According to PET-MAD-S 1.6 (machine-learned potential), VTlF8 in No. 38 (remark: without LO-TO splitting) has a maximum zone-center phonon frequency (no LO-TO splitting) of 768 cm-1.

At the PBEsol level, RuUSb2 in No. 129 (remark: without LO-TO splitting) shows a maximum zone-center phonon frequency (no LO-TO splitting) of 207 cm-1.

According to MACE-MPA-0 (machine-learned potential), RhFeZr2 in No. 123 (remark: without LO-TO splitting) has a maximum zone-center phonon frequency (no LO-TO splitting) of 217 cm-1.

At the PET-MAD-S 1.6 (machine-learned potential) level, Al2In3Sb3P2 in No. 12 (remark: without LO-TO splitting) shows a maximum zone-center phonon frequency (no LO-TO splitting) of 290 cm-1.

At the rVV10 level, C6H11NSe5 in P1 (remark: without LO-TO splitting) shows a maximum zone-center phonon frequency (no LO-TO splitting) of 3043 cm-1.

At the PBEsol level, NiCo2Si2 in No. 160 (remark: without LO-TO splitting) shows a maximum zone-center phonon frequency (no LO-TO splitting) of 385 cm-1.

At the PBEsol level, NiCoRuTa in No. 47 (remark: without LO-TO splitting) shows a maximum zone-center phonon frequency (no LO-TO splitting) of 262 cm-1.

According to SevenNet-0 (machine-learned potential), Mg3CdAg2 in P4/mmm (remark: doubtful: it relaxed to a cell whose proportions differ from the given one's by over 8%; without LO-TO splitting) has a maximum zone-center phonon frequency (no LO-TO splitting) of 209 cm-1.

At the LDA level, gamma titanium monoaluminide (uniaxial [110] strain of +2.25%) (remark: without LO-TO splitting) shows a maximum zone-center phonon frequency (no LO-TO splitting) of 319 cm-1.

According to LDA, TiCo in Pm-3m (remark: not the ground state; doubtful; without LO-TO splitting) has a maximum zone-center phonon frequency (no LO-TO splitting) of 230 cm-1.

According to PET-OMat-S (machine-learned potential), Sn4AgAuPtCo in No. 8 (remark: without LO-TO splitting) has a maximum zone-center phonon frequency (no LO-TO splitting) of 204 cm-1.

At the PET-OMat-S (machine-learned potential) level, Pt3Ta in No. 221 (remark: without LO-TO splitting) shows a maximum zone-center phonon frequency (no LO-TO splitting) of 158 cm-1.

According to PET-OMat-S (machine-learned potential), Co7Ag2Ru3 in No. 156 (remark: without LO-TO splitting) has a maximum zone-center phonon frequency (no LO-TO splitting) of 277 cm-1.

At the MACE-MPA-0 (machine-learned potential) level, GaHf4C3 in No. 194 (remark: without LO-TO splitting) shows a maximum zone-center phonon frequency (no LO-TO splitting) of 630 cm-1.

At the PBEsol level, PtPdCdGe2 in No. 119 (remark: without LO-TO splitting) shows a maximum zone-center phonon frequency (no LO-TO splitting) of 286 cm-1.

According to rVV10, PtTiHfS6 in No. 8 (remark: without LO-TO splitting) has a maximum zone-center phonon frequency (no LO-TO splitting) of 344 cm-1.

At the PET-OMat-S (machine-learned potential) level, hexagonal uranium disilicide (+2% biaxial strain parallel to (10-10)) (remark: without LO-TO splitting) shows a maximum zone-center phonon frequency (no LO-TO splitting) of 460 cm-1.

At the SevenNet-0 (machine-learned potential) level, Sc3Au2Ga4 in C2/m (remark: without LO-TO splitting) shows a maximum zone-center phonon frequency (no LO-TO splitting) of 215 cm-1.

At the PET-MAD-S 1.6+D3(BJ) (machine-learned potential) level, Na2PdCl6 (disodium hexachloropalladate) in No. 148 (remark: without LO-TO splitting) shows a maximum zone-center phonon frequency (no LO-TO splitting) of 339 cm-1.

According to MACE-MPA-0 (machine-learned potential), CsCl-type LiAg (remark: without LO-TO splitting) has a maximum zone-center phonon frequency (no LO-TO splitting) of 298 cm-1.

According to HSE06, HfAl8 in I4/mmm (remark: without LO-TO splitting) has a maximum zone-center phonon frequency (no LO-TO splitting) of 302 cm-1.

According to MACE-MPA-0 (machine-learned potential), Ti2Ir3Ru3 in P-3m1 (remark: without LO-TO splitting) has a maximum zone-center phonon frequency (no LO-TO splitting) of 214 cm-1.

According to rVV10, C24H16 in No. 4 (under 4 GPa pressure) (remark: without LO-TO splitting) has a maximum zone-center phonon frequency (no LO-TO splitting) of 3179 cm-1.

At the PET-MAD-S 1.6 (machine-learned potential) level, Sr3Bi2 (tristrontium dibismuthide) in No. 167 (remark: without LO-TO splitting) shows a maximum zone-center phonon frequency (no LO-TO splitting) of 142 cm-1.

At the GFN1-xTB (tight binding) level, SnSi4C5 in No. 156 (remark: without LO-TO splitting) shows a maximum zone-center phonon frequency (no LO-TO splitting) of 876 cm-1.

According to PET-MAD-S 1.6 (machine-learned potential), Sn4Cu3Au in No. 164 (remark: without LO-TO splitting) has a maximum zone-center phonon frequency (no LO-TO splitting) of 224 cm-1.

According to MACE-MPA-0 (machine-learned potential), Al7Ni2Nb2Ta in No. 8 (remark: without LO-TO splitting) has a maximum zone-center phonon frequency (no LO-TO splitting) of 368 cm-1.

According to PET-OMat-S (machine-learned potential), Nb2WMo in P4/mmm (remark: without LO-TO splitting) has a maximum zone-center phonon frequency (no LO-TO splitting) of 253 cm-1.

According to MACE-MPA-0 (machine-learned potential), Ti3Se5 in No. 15 (remark: without LO-TO splitting) has a maximum zone-center phonon frequency (no LO-TO splitting) of 255 cm-1.

According to PBEsol, Sr2AgAuO4 in C2/m (remark: without LO-TO splitting) has a maximum zone-center phonon frequency (no LO-TO splitting) of 559 cm-1.

According to PET-MAD-S 1.6 (machine-learned potential), HfMgLaAs3 in No. 11 (remark: without LO-TO splitting) has a maximum zone-center phonon frequency (no LO-TO splitting) of 341 cm-1.

According to MACE-MPA-0 (machine-learned potential), BiIn3Au2Ni10 in No. 47 (remark: without LO-TO splitting) has a maximum zone-center phonon frequency (no LO-TO splitting) of 226 cm-1.